Computed values

PBEsol predicts that the (110) surface plane of MnNb4Ta3 (#123) (film thickness 9.1 Å) has a near-Fermi-level density of states (DOS, window half-width ≈ 0.2 eV) of 1.142 states/eV per atom. PBEsol gives the (11-20) surface plane of ruthenium(VI) oxide (RuO3) (#182) (film thickness 9.4 Å) a near-Fermi-level density of states (DOS, window half-width ≈ 0.2 eV) of 0.497 states/eV per atom. r2SCAN+SOC gives Au5Pd4Sc (#2) a near-Fermi-level density of states (DOS, window half-width ≈ 0.2 eV) of 0.304 states/eV per atom. r2SCAN predicts that the (110) surface plane of Cu2AgY3 (#123) (film thickness 4.9 Å) has a near-Fermi-level density of states (DOS, window half-width ≈ 0.2 eV) of 0.999 states/eV per atom. MS0 predicts that the (100) surface plane of ZnAgMg2Ba (#107) (film thickness 9.1 Å) has a near-Fermi-level density of states (DOS, window half-width ≈ 0.2 eV) of 0.594 states/eV per atom. PBEsol predicts that La3As2S (P-3m1) has a near-Fermi-level density of states (DOS, window half-width ≈ 0.2 eV) of 0.331 states/eV per atom, an arithmetic mean of the Voigt and Reuss shear moduli of 43.61 GPa, an E_VRH of 109.9 GPa, an elastic modulus C11 of 132.9 GPa, an elastic modulus C12 of 41.39 GPa and an elastic modulus C13 of 57.48 GPa. HSE06 predicts that the (10-10) surface plane of PtCaGe (#189) (film thickness 12.1 Å) has a near-Fermi-level density of states (DOS, window half-width ≈ 0.2 eV) of 0.347 states/eV per atom. r2SCAN gives the (10-10) surface plane of Ni4Zr3Si2 (#189) (film thickness 16.3 Å) a near-Fermi-level density of states (DOS, window half-width ≈ 0.2 eV) of 0.899 states/eV per atom. LDA gives the (11-20) surface plane of Ni2TiHf (#166) (film thickness 8.3 Å) a near-Fermi-level density of states (DOS, window half-width ≈ 0.2 eV) of 1.029 states/eV per atom. optB86b-vdW gives the (11-20) surface of IrB (P-6m2) (4.5 Å film) a near-Fermi-level density of states (DOS, window half-width ≈ 0.2 eV) of 0.635 states/eV per atom. SOGGA predicts that the (311) surface plane of L12 AgPt3 (film thickness 4.8 Å) has a near-Fermi-level density of states (DOS, window half-width ≈ 0.2 eV) of 1.077 states/eV per atom. HSEsol+SOC gives the (100) surface plane of Ga2IrO6 (#58) (film thickness 9.0 Å) a near-Fermi-level density of states (DOS, window half-width ≈ 0.2 eV) of 0.236 states/eV per atom. r2SCAN+SOC gives InCu3 (#139) a near-Fermi-level density of states (DOS, window half-width ≈ 0.2 eV) of 0.264 states/eV per atom and a mean Fermi velocity ⟨v_F⟩ of 12.79 10⁵ m/s. PBEsol gives RuNi2Cu (P4/mmm) a near-Fermi-level density of states (DOS, window half-width ≈ 0.2 eV) of 1.217 states/eV per atom and a mean Fermi velocity ⟨v_F⟩ of 2.439 10⁵ m/s. PBEsol predicts that a (110)-oriented film of GaCoGe (ca. 10 Å thick, in the ordered crystal's own setting, outermost Co sites occupied by Mn) has a near-Fermi-level density of states (DOS, window half-width ≈ 0.2 eV) of 0.621 states/eV per atom, a spin polarisation of the electronic states near the Fermi level of 0.23 % and a max. atomic spin moment m_s of 3.086 μB. r2SCAN+SOC predicts that the (001) surface of WPd12 (Im-3) (11.0 Å film) has a near-Fermi-level density of states (DOS, window half-width ≈ 0.2 eV) of 0.942 states/eV per atom.